Relaxed structures from a DFT study of these cases:
- a layer of atomic N on the Si-terminated hexagonal MoSi2(10-11) surface; 9.8 N atoms/nm²
- subsurface interstitial N under the Si-terminated hexagonal MoSi2(10-11) surface
- inward diffusion of N at the Si-terminated hexagonal MoSi2(10-11) surface
- outward diffusion of N at the Si-terminated hexagonal MoSi2(10-11) surface
- the transition state for diffusion of N into the Si-terminated hexagonal MoSi2(10-11) surface

They can include metastable forms, forms that only their symmetry keeps from distorting, and reference structures, such as a clean host or a free molecule. Many lattices were held, and may come from another functional. Learned potentials proposed many of the starting structures, and made any amorphous part.

A slab (18 Mo, 7 N and 40 Si atoms), relaxed in rev-vdW-DF2 with the first 18 atoms held:
65
Lattice="8.0505 0 0 -2.6412 8.8361 0 0 0 23.8" pbc="T T F"
Si 4.406 2.539 5.5
Si 6.859 3.272 5.518
Si 3.085 6.957 5.5
Si 5.538 7.69 5.518
Si 1.932 0.578 6.096
Si 0.611 4.996 6.096
Mo 4.406 0.114 6.648
Si 6.879 0.835 6.639
Mo 3.085 4.532 6.648
Si 5.559 5.253 6.639
Mo 0.622 2.592 7.217
Mo -0.699 7.01 7.217
Si 3.085 2.107 7.795
Mo 5.548 2.862 7.786
Si 1.764 6.525 7.795
Mo 4.228 7.28 7.786
Si 0.632 0.189 8.338
Si -0.689 4.607 8.338
Si 0.41 8.595 8.822
Si 5.492 0.483 8.876
Si 1.744 4.171 8.873
Si 4.178 4.883 8.894
Si 7.317 2.175 9.497
Si 5.971 6.595 9.516
Mo 1.727 1.7 10.074
Si 4.23 2.411 10.059
Mo 0.391 6.12 10.069
Si 2.872 6.802 10.05
Mo 5.978 4.22 10.62
Mo 4.597 8.635 10.684
Mo 1.425 8.815 11.111
Si 0.415 3.706 11.229
Mo 2.88 4.449 11.175
Si -0.964 8.096 11.228
Si 6.122 1.901 11.739
Si 4.668 6.229 11.828
N 5.718 0.235 12.27
Si 2.835 2.108 12.349
Si 0.413 1.337 12.439
Si -0.946 5.741 12.371
Si 1.537 6.479 12.411
Si 4.641 3.807 13.028
Mo -0.955 3.353 13.434
Si 0.305 8.373 13.444
Si 1.498 3.974 13.527
Mo -2.128 7.775 13.474
Si 3.469 8.066 13.648
Mo 4.666 1.347 13.97
Mo 3.338 5.654 14.088
Mo 1.707 1.622 14.605
Mo 0.191 6.079 14.568
Si 5.849 5.463 15.044
N 0.353 0.265 15.521
Si 3.733 3.527 15.584
Si 6.672 0.698 15.656
Si 6.041 2.929 15.782
Si 1.564 8.514 15.78
Si -1.411 7.653 16.031
N 2.123 2.922 16.095
Si 1.46 4.583 16.174
N 3.104 5.202 16.437
Si 3.9 6.711 16.393
N 0.235 7.675 16.412
N 3.139 8.248 16.615
N 5.561 6.484 16.715

A slab (18 Mo, 7 N and 40 Si atoms), relaxed in rev-vdW-DF2 with the first 18 atoms held:
65
Lattice="8.0505 0 0 -2.6412 8.8361 0 0 0 23.8" pbc="T T F"
Si 4.406 2.539 5.5
Si 6.859 3.272 5.518
Si 3.085 6.957 5.5
Si 5.538 7.69 5.518
Si 1.932 0.578 6.096
Si 0.611 4.996 6.096
Mo 4.406 0.114 6.648
Si 6.879 0.835 6.639
Mo 3.085 4.532 6.648
Si 5.559 5.253 6.639
Mo 0.622 2.592 7.217
Mo -0.699 7.01 7.217
Si 3.085 2.107 7.795
Mo 5.548 2.862 7.786
Si 1.764 6.525 7.795
Mo 4.228 7.28 7.786
Si 0.632 0.189 8.338
Si -0.689 4.607 8.338
Si 5.497 0.473 8.893
Si 1.748 4.174 8.862
Si 4.18 4.897 8.894
Si 0.423 8.592 8.87
Si 7.288 2.174 9.519
Si 5.973 6.597 9.525
Si 4.212 2.439 10.048
Mo 1.718 1.716 10.058
Mo 0.4 6.135 10.071
Si 2.897 6.845 10.055
Mo 5.956 4.22 10.623
Mo 4.646 8.616 10.631
Mo 4.177 0.053 11.177
Si 0.36 3.709 11.19
Mo 2.852 4.438 11.16
Si -0.927 8.128 11.204
Si 5.943 1.773 11.816
Si 4.641 6.203 11.826
Si 0.323 1.371 12.322
Si 1.473 6.519 12.347
Si 2.834 2.09 12.356
Si -1.02 5.758 12.437
Si 4.61 3.834 13.078
Si 3.274 8.213 13.057
Mo -0.941 3.324 13.371
Si 1.498 3.955 13.411
Mo -2.245 7.86 13.386
Si 0.238 8.442 13.449
Mo 3.184 5.746 13.922
Mo 4.56 1.359 14.072
Mo 1.471 1.667 14.544
Mo 0.22 6.093 14.605
N 0.182 0.098 15.301
Si 6.503 0.522 15.645
Si 1.571 8.205 15.629
Si 4.404 3.278 15.71
Si 1.577 4.355 15.836
Si -0.76 2.654 15.875
Si -1.466 7.654 15.916
Si -1.535 5.207 15.982
N 3.322 4.699 16.142
Si 3.958 6.462 16.12
N 0.944 2.805 16.338
N 0.141 7.73 16.415
N 5.945 3.689 16.513
N 3.118 7.953 16.507
N 5.572 6.47 16.765

A slab (18 Mo, 7 N and 40 Si atoms), relaxed in rev-vdW-DF2 with the first 18 atoms held:
65
Lattice="8.0505 0 0 -2.6412 8.8361 0 0 0 23.8" pbc="T T F"
Si 4.406 2.539 5.5
Si 6.859 3.272 5.518
Si 3.085 6.957 5.5
Si 5.538 7.69 5.518
Si 1.932 0.578 6.096
Si 0.611 4.996 6.096
Mo 4.406 0.114 6.648
Si 6.879 0.835 6.639
Mo 3.085 4.532 6.648
Si 5.559 5.253 6.639
Mo 0.622 2.592 7.217
Mo -0.699 7.01 7.217
Si 3.085 2.107 7.795
Mo 5.548 2.862 7.786
Si 1.764 6.525 7.795
Mo 4.228 7.28 7.786
Si 0.632 0.189 8.338
Si -0.689 4.607 8.338
Si 5.494 0.476 8.893
Si 1.752 4.175 8.86
Si 4.185 4.898 8.89
Si 0.425 8.591 8.873
Si 7.289 2.166 9.511
Si 5.976 6.596 9.524
Mo 1.721 1.712 10.065
Si 4.213 2.442 10.055
Mo 0.408 6.138 10.067
Si 2.898 6.844 10.058
Mo 5.973 4.216 10.624
Mo 4.639 8.612 10.613
Si 0.385 3.707 11.144
Mo 4.177 0.057 11.192
Mo 2.867 4.442 11.166
Si -0.93 8.132 11.206
Si 5.948 1.776 11.802
Si 4.631 6.2 11.826
Si 0.309 1.344 12.325
Si 2.855 2.1 12.371
Si -1.022 5.779 12.406
Si 1.461 6.547 12.355
Si 4.616 3.876 13.124
Si 3.282 8.214 13.076
Mo -0.941 3.354 13.322
Si 1.456 3.996 13.368
Mo -2.252 7.835 13.371
Si 0.227 8.474 13.471
Mo 3.145 5.734 13.957
Mo 4.603 1.405 14.103
Mo 0.17 6.108 14.61
Mo 1.451 1.741 14.656
N 0.193 0.098 15.311
Si 6.641 2.594 15.549
Si 1.58 8.198 15.622
Si 4.172 3.358 15.735
Si 6.55 0.426 15.753
Si 1.53 4.511 15.892
Si -1.448 7.646 15.912
Si 6.449 5.18 15.983
Si 3.964 6.5 16.14
N 1.541 2.789 16.18
N 3.239 4.86 16.189
N 0.154 7.725 16.424
N 5.707 3.734 16.541
N 3.103 7.942 16.588
N 5.573 6.494 16.777

A slab (18 Mo, 7 N and 40 Si atoms), relaxed in rev-vdW-DF2 with the first 18 atoms held:
65
Lattice="8.0505 0 0 -2.6412 8.8361 0 0 0 23.8" pbc="T T F"
Si 4.406 2.539 5.5
Si 6.859 3.272 5.518
Si 3.085 6.957 5.5
Si 5.538 7.69 5.518
Si 1.932 0.578 6.096
Si 0.611 4.996 6.096
Mo 4.406 0.114 6.648
Si 6.879 0.835 6.639
Mo 3.085 4.532 6.648
Si 5.559 5.253 6.639
Mo 0.622 2.592 7.217
Mo -0.699 7.01 7.217
Si 3.085 2.107 7.795
Mo 5.548 2.862 7.786
Si 1.764 6.525 7.795
Mo 4.228 7.28 7.786
Si 0.632 0.189 8.338
Si -0.689 4.607 8.338
Si 5.511 0.469 8.887
Si 1.747 4.174 8.875
Si 4.181 4.9 8.9
Si 0.434 8.59 8.869
Si 7.31 2.196 9.498
Si 5.996 6.613 9.501
Si 4.207 2.428 10.041
Mo 1.731 1.716 10.061
Mo 0.391 6.109 10.065
Si 2.873 6.851 10.07
Mo 4.688 8.641 10.618
Mo 5.957 4.222 10.66
Mo 4.238 0.004 11.179
Si 0.381 3.703 11.228
Mo 2.847 4.455 11.198
Si -0.882 8.137 11.202
Si 5.978 1.841 11.721
Si 4.654 6.287 11.749
Si 2.819 2.056 12.335
Si 0.342 1.369 12.351
Si -0.995 5.759 12.367
Si 1.469 6.342 12.394
Si 3.439 8.444 12.925
Si 4.547 3.803 13.065
Mo 7.016 3.317 13.433
N 4.121 6.882 13.41
Mo -2.057 7.88 13.412
Si 0.376 8.353 13.423
Si 1.405 3.881 13.541
Mo 4.62 1.333 13.984
Mo 3.136 5.428 14.388
Mo 1.584 1.545 14.536
Mo 0.092 5.996 14.582
Si 5.731 5.21 15.299
N 0.234 0.142 15.418
Si 3.558 3.131 15.411
Si 6.591 0.617 15.533
Si 1.469 8.338 15.676
Si 5.958 2.804 15.902
Si -1.51 7.559 15.984
N 1.972 2.791 16.159
Si 1.365 4.479 16.263
N 0.127 7.604 16.409
N 3.091 8.135 16.404
Si 3.806 6.598 16.646
N 2.793 5.305 16.73
N 5.492 6.429 16.796

A slab (18 Mo, 7 N and 40 Si atoms), relaxed in rev-vdW-DF2 with the first 18 atoms held:
65
Lattice="8.0505 0 0 -2.6412 8.8361 0 0 0 23.8" pbc="T T F"
Si 4.406 2.539 5.5
Si 6.859 3.272 5.518
Si 3.085 6.957 5.5
Si 5.538 7.69 5.518
Si 1.932 0.578 6.096
Si 0.611 4.996 6.096
Mo 4.406 0.114 6.648
Si 6.879 0.835 6.639
Mo 3.085 4.532 6.648
Si 5.559 5.253 6.639
Mo 0.622 2.592 7.217
Mo -0.699 7.01 7.217
Si 3.085 2.107 7.795
Mo 5.548 2.862 7.786
Si 1.764 6.525 7.795
Mo 4.228 7.28 7.786
Si 0.632 0.189 8.338
Si -0.689 4.607 8.338
Si 5.498 0.474 8.89
Si 1.746 4.173 8.872
Si 4.185 4.893 8.892
Si 0.419 8.595 8.859
Si 7.301 2.178 9.513
Si 5.988 6.606 9.512
Si 4.21 2.447 10.042
Si 2.887 6.846 10.019
Mo 1.716 1.714 10.077
Mo 0.409 6.136 10.079
Mo 5.988 4.213 10.623
Mo 4.63 8.617 10.673
Mo 4.149 0.068 11.147
Si 0.399 3.694 11.218
Mo 2.87 4.453 11.173
Si -0.928 8.124 11.243
Si 5.986 1.813 11.773
Si 4.662 6.206 11.765
Si 0.347 1.347 12.399
Si 2.822 2.114 12.356
Si -0.966 5.741 12.352
Si 1.507 6.46 12.383
Si 3.217 8.291 12.791
Si 4.642 3.834 13.027
Mo -0.969 3.332 13.414
Si 1.471 4.015 13.493
Mo -2.138 7.734 13.486
Si 0.322 8.447 13.487
Mo 4.592 1.436 14.039
Mo 3.367 5.74 14.011
N 3.975 7.796 14.265
Mo 0.164 6.113 14.54
Mo 1.618 1.681 14.622
Si 5.861 5.358 15.115
Si 6.604 0.395 15.379
N 0.362 0.296 15.514
Si 3.79 3.612 15.5
Si 6.102 2.898 15.833
Si 1.486 8.633 15.904
N 2.154 3.008 16.003
Si -1.433 7.668 16.03
Si 1.486 4.665 16.074
N 3.095 5.297 16.417
N 0.2 7.673 16.44
N 5.514 6.541 16.731
Si 3.849 6.76 16.711
N 3.063 8.278 16.685
